Simulation summary

crystal, symmetry, case, theory, remark, result
gas-phase ion-pair formation e⁻ + Zr(vinyl)Cl3 → ZrCl3⁻ + C2H3⁺ + e⁻, -, -, r2SCAN-D4//ωB97X-D3(BJ), not checked against measurements; a ground state's spin is unsure, thermochemical threshold at 0 K 10.69 eV
zirconium carbide(211) slab, Fm-3m, "15.4 Å slab, relaxed in the 1×1 cell, a cut that shares one atomic plane's atoms between the two sides, with C outermost on one side and Zr on the other, on the side cut with Zr outermost, for the C atom 0.76 Å below the outermost atom", r²SCAN, "may depend on the slab's thickness; a molecule has left the face, so the crystal has begun to decompose; r2SCAN probably overstates the clean faces' magnetism", outward displacement from the ideal bulk position 0.02 angstrom; magnitude of the lateral shift from the unrelaxed bulk position 0.07 angstrom; QTAIM atomic charge -1.98 e; d_min(C-Zr) 2.205 angstrom; site-resolved magnetic moment 0.02 μ_B
ZrO2 in the antipolar Pbca structure with a cation-site Ce doping level of 6.25%, -, "on a (111) polar-phase template at +3% epitaxial strain, in its own energetically favored orientation, one Zr30Ce2O64 quasirandom configuration", HSE06 on r2SCAN+rVV10 geometries, not checked against measurements, relative energy (polar Pca2_1 film = 0) 15.2 meV per formula unit
pristine Mo(110), -, "reaction [C4H9S]* + Mo(CO)6 → [C4H9S]Mo(CO)5* + CO at a full inhibitor layer of butanethiol (bound by BuSH → C4H9S* + ½ H2; 5.9 per nm²), less one molecule per cell,, 1.54 nm² supercell, gas pressure 10 Pa", transition-state theory on rev-vdW-DF2//r2SCAN+rVV10, "not checked against measurements; from a constrained structure, not a true saddle; the final products' energy is unknown; with estimated vibrations", "log10(net TOF / s⁻¹) at 150 °C, without competing reactions -29.1; log10(net TOF / s⁻¹) at 250 °C, without competing reactions -24.2; log10(net TOF / s⁻¹) at 350 °C, without competing reactions -20.9"